Calculated properties

substitutional Sn on an Ga site near the amorphous HfO₂/amorphous InGa₃Zn₂O₈ interface, interface 1, depth 1.4 Å into a-InGa₃Zn₂O₈, 5 oxygen neighbors; HISS (remark: one site in one model; shallow levels aren't counted; includes a wider rearrangement of the stack; a lower state of another sort isn't counted); stable charge state q for any E_F in the a-InGa₃Zn₂O₈ gap: 1 e